r2SCAN predicts that TiCoNi2Al2 (space group Amm2) (+0.8% uniaxial strain along [010]) has a cell length a of 4.064 angstrom, a lattice constant b of 4.082 angstrom, a lattice parameter c of 8.946 angstrom, a mass density of 6.225 g/cm^3, a mean nearest-neighbour distance of 2.421 angstrom and a shortest Ti–X distance (X in the first shell) of 2.467 angstrom.

PBEsol predicts that a sheet of Ti2S3Se has a cell length a of 3.322 angstrom, a lattice constant b of 5.753 angstrom, a mean nearest-neighbour distance of 2.405 angstrom and a height difference Δz between the highest and lowest atoms of 3.140 angstrom.

PBEsol predicts that Na2LiNi3O6 (space group P-1) (-3% biaxial strain in the (010) plane) has a cell length a of 2.895 angstrom, a lattice constant b of 6.180 angstrom, a lattice parameter c of 6.415 angstrom, a mass density of 4.989 g/cm^3, a mean nearest-neighbour distance of 1.944 angstrom and a shortest Na–X distance (X in the first shell) of 2.161 angstrom.

r2SCAN gives In2AsN (space group No. 115) a cell length a of 3.928 angstrom, a lattice parameter c of 5.535 angstrom, a mass density of 6.194 g/cm^3, a mean nearest-neighbour distance of 2.334 angstrom, a shortest In–X distance (X in the first shell) of 2.255 angstrom and a maximum distance from In to its first-shell neighbors of 2.255 angstrom.

PBE gives CePbGa2O6 (space group No. 155) (-0.75% uniaxial strain parallel to [0001]) a cell length a of 5.592 angstrom, a lattice parameter c of 13.36 angstrom, a mass density of 8.024 g/cm^3, a mean nearest-neighbour distance of 2.073 angstrom, a shortest Ga–X distance (X in the first shell) of 1.978 angstrom and a maximum distance from Ga to its first-shell neighbors of 2.054 angstrom.

PBE+D3(BJ) predicts that W4Se7Te (space group P3m1) (-3% biaxial strain in the (0001) plane) has a cell length a of 3.207 angstrom, a lattice parameter c of 26.14 angstrom, a mass density of 10.10 g/cm^3, a mean nearest-neighbour distance of 2.537 angstrom, a shortest Te–X distance (X in the first shell) of 2.700 angstrom and a maximum distance from Te to its first-shell neighbors of 2.700 angstrom.

PBE gives Si6CSn5 (space group No. 8) a cell length a of 17.01 angstrom, a lattice constant b of 3.190 angstrom, a lattice parameter c of 9.868 angstrom, a mass density of 4.805 g/cm^3, a mean nearest-neighbour distance of 2.356 angstrom and a ∠(a, c) of the conventional cell of 92.68 degrees.

PBEsol gives La6CdInC2 (space group P4/mmm) (+0.8% biaxial strain in the (110) plane) a cell length a of 5.170 angstrom, a lattice parameter c of 10.39 angstrom, a mass density of 6.486 g/cm^3, a mean nearest-neighbour distance of 2.796 angstrom, a shortest Cd–X distance (X in the first shell) of 3.629 angstrom and a maximum distance from Cd to its first-shell neighbors of 3.682 angstrom.